Calculations on Zr6In2N (zirconium indium nitride) (space group Fm-3m) with DFT-r2SCAN yield a unit-cell parameter a of 9.007 angstrom.
With mBEEF, we obtain for Sb substituting for Te (site 3 of 4) in NbMo2Se2Te4 (space group P3m1) (1 in 16) (remark: doubtful: it includes the strain energy of another functional's geometry) a substitution energy E_sub of 1.18 eV.
Calculations on a film, in (010) orientation, of Ge3O4 (about 12 Å thick) with vdW-DF-C09 yield an E_vac − E_CBM of 4.15 eV.
Calculations on a neutral missing Pt atom (V_Pt) (next to 7 Cu, 2 Ge and 3 Pt) in Pt4Cu5Ge (platinum copper germanide) (space group P-1) (30-atom cell) with DFT-r2SCAN yield a density of states within about 0.4 eV of the Fermi energy of 0.324 states/eV per atom.